PET-OMat-S (machine-learned potential) predicts that Al3B4N7 (R3m) has a modulus of rigidity (Hill average) of 165.9 GPa, an E$_{Hill}$ of 409.5 GPa, an elastic stiffness coefficient c$_{11}$ of 465.9 GPa, an elastic stiffness coefficient c$_{12}$ of 161.8 GPa, an elastic stiffness coefficient c$_{13}$ of 90.76 GPa and an elastic stiffness coefficient c$_{33}$ of 707.6 GPa.
r²SCAN predicts that Pd$_8$AuZn$_2$ (C2/m) has a ΔH$_f$ of -0.3 eV atom⁻¹.
r²SCAN predicts that the neutral $\mathrm{V_{Mo}}$ defect in Mo$_6$IrPt (Pm$\bar{3}$) (32-atom supercell) has a mean radial shift ⟨Δr⟩ of the defect's first neighbours (negative if inward) of -0.062 Å and a maximum change in position of a host atom of 0.146 Å.
HSE gives PbSn$_3$SeS$_3$ (Cm) a computed band gap of 0.9 eV.